DFT results

* tetragonal AuInS2 (P42/m, No. 84): HSE06+D3 total magnetic moment per atom 0.00 μB per atom
* WPt8Cu (I4/mmm): r²SCAN total magnetic moment per atom 0.00 μB per atom